Simulation summary

We ran harmonic transition-state theory on r²SCAN+rVV10//rev-vdW-DF2 on the H-transfer step from adsorbed CHCHCHCHCHO to the Ru(0001) surface, CHCHCHCHCHO* → CHCHCCHCHO* + H* (remark: the same calculation in rev-vdW-DF2 missed its lab check on barriers) and found that its log10 of the forward rate constant in s⁻¹ (200 °C) is 12.3, its log10 of the forward rate constant in s⁻¹ (300 °C) is 12.5, its log10 of the forward rate constant in s⁻¹ (400 °C) is 12.6 and its log10 of the backward rate constant in s⁻¹ (300 °C, per site at unit coverages) is 8.2.

When the O-transfer step from adsorbed CH2CH(CH2)O to the Mo(110) surface, CH2CH(CH2)O* → CH2CHCH2* + O* is calculated with harmonic transition-state theory on r²SCAN+rVV10//rev-vdW-DF2 (remark: the same calculation in rev-vdW-DF2 missed its lab check on barriers), the log10 of the forward rate constant in s⁻¹ (200 °C) is 12.2, the log10 of the forward rate constant in s⁻¹ (300 °C) is 12.4, the log10 of the forward rate constant in s⁻¹ (400 °C) is 12.5 and the log10 of the backward rate constant in s⁻¹ (300 °C, per site at unit coverages) is -5.7.

We ran harmonic transition-state theory on RPBE//rev-vdW-DF2 on the H-transfer step from adsorbed BHCl2 to the Rh(211) surface, BHCl2* → BCl2* + H* and found that its log10 of the forward rate constant in s⁻¹ (200 °C) is 12.4, its log10 of the forward rate constant in s⁻¹ (300 °C) is 12.6, its log10 of the forward rate constant in s⁻¹ (400 °C) is 12.7, its log10 of the backward rate constant in s⁻¹ (300 °C, per site at unit coverages) is 12.1 and its log10 of the reaction probability per collision from the gas (300 °C) is 0.0.

We ran harmonic transition-state theory on RPBE//rev-vdW-DF2 on breakdown of AlH(CH3) already adsorbed on Al/Sc-terminated Al3Sc(111) into AlH* and CH3* and found that its log10 of the forward rate constant in s⁻¹ (200 °C) is -2.7, its log10 of the forward rate constant in s⁻¹ (300 °C) is -0.1, its log10 of the forward rate constant in s⁻¹ (400 °C) is 1.7 and its log10 of the backward rate constant in s⁻¹ (300 °C, per site at unit coverages) is 6.0.